Calculated properties

Formula & Symmetry & System & Functional & Remark & Ordering energy from an MLIP-based cluster expansion [meV atom⁻¹] \\
\hline
Ti₅Mo₃ & C2/m, No. 12 & pair: Mo Ti & PET-OMATPES, in a cluster expansion on structures that the potential relaxed and DFT didn't & from a poor fit & 14 \\